PBEsol on HSE06 geometries predicts that the N-W pair (NO–WIn) in InGaZnO$_{4}$ [No. 10] (Ga and Zn ordered in rows, charge +1, spin 1/2, on the In site with 6 O at a mean 2.19 Å and the O site with 1 Ga and 3 In at a mean 2.15 Å, about Cs symmetry, nucleus: W with 1 N at 1.80 Å and 5 O at 2.02 to 2.33 Å, part of the defect and with the most spin) (remark: transition-metal guests' couplings missed their lab check; sensitive to the k-mesh; rough, as it's sensitive to the k-mesh; the orbital term is left out, and may be large; the isotropic part lacks core polarization) has an axial ¹⁸³W hyperfine coupling b (A∥ = a + 2b) of -26.7 MHz.
HSE06 gives the Ga-W pair (GaHf–WHf) in HfZrO$_{4}$ [No. 7] (polar orthorhombic phase, Hf and Zr in alternate (001) planes, charge 0, spin 1/2, about C1 symmetry, nucleus: W with 7 O at 1.89 to 2.28 Å, part of the defect and with the most spin) (remark: transition-metal guests' couplings missed their lab check; the orbital term is left out, and may be large; the isotropic part lacks core polarization; in a test radical the isotropic part was over 25% off the all-electron value) an axial ¹⁸³W hyperfine coupling b (A∥ = a + 2b) of -35.6 MHz.